DFT results

r²SCAN gives the tetragonal Ni2MgP2(100) surface [I4/mmm] (11.5 Å thick film) an electronic DOS in a window of about ±0.2 eV centered on the Fermi energy of 0.400 states/eV per atom.
r²SCAN gives tetragonal Ga2Zn2Y [P4/nmm] an electronic DOS in a window of about ±0.2 eV centered on the Fermi energy of 0.218 states/eV per atom.
TM gives the monoclinic AlLa2Si(110) surface [P21/m] (10.0 Å thick film) an electronic DOS in a window of about ±0.2 eV centered on the Fermi energy of 0.726 states/eV per atom.
r²SCAN gives tetragonal Al2Ga2Eu [I4/mmm] an electronic DOS in a window of about ±0.2 eV centered on the Fermi energy of 0.355 states/eV per atom, a spin polarization near the Fermi level of 31.73 % and a maximum local spin moment of 6.911 μ_B.
LDA gives orthorhombic TiZrAs2Te2 [Imm2] an electronic DOS in a window of about ±0.2 eV centered on the Fermi energy of 0.123 states/eV per atom.
HSE06 gives a (100) film of AlZn2CaSi (~12 Å thick ({100} of the parent tetragonal lattice)) an electronic DOS in a window of about ±0.2 eV centered on the Fermi energy of 0.295 states/eV per atom.
PBEsol gives a (110) film of GaZnPdRh (ca. 8 Å thick, outermost gallium exchanged for tin) an electronic DOS in a window of about ±0.2 eV centered on the Fermi energy of 0.302 states/eV per atom.
PBEsol predicts that the cubic Y2C(001) surface [Fd-3m] (5.1 Å thick film) has an electronic DOS in a window of about ±0.2 eV centered on the Fermi energy of 0.854 states/eV per atom.
HSE06+D3(BJ) predicts that orthorhombic Cu2Te [Cmcm] has an electronic DOS in a window of about ±0.2 eV centered on the Fermi energy of 0.311 states/eV per atom.
PBEsol gives the tetragonal Ag5Au4(110) surface [I4/mmm] (18.3 Å thick film) an electronic DOS in a window of about ±0.2 eV centered on the Fermi energy of 0.258 states/eV per atom.
LDA gives a (001) film of PdIrHf2 (thickness ≈ 9 Å, indices referred to the ordered cell, Rh substituted for the outermost Ir) an electronic DOS in a window of about ±0.2 eV centered on the Fermi energy of 0.730 states/eV per atom.
r²SCAN gives tetragonal GaNi2Ti [P4/mmm] an electronic DOS in a window of about ±0.2 eV centered on the Fermi energy of 0.738 states/eV per atom and a Fermi-surface average of vF of 2.905 10⁵ m/s.